Calculated properties

Crystal; Space group; Theory; Largest atomic moment [μB]; Magnetisation [T]; Lead of parallel spins over the best other order [meV per magnetic atom]
VMnBiO5; P-1, No. 2; r2SCAN+rVV10; 4.04; 0.00; -3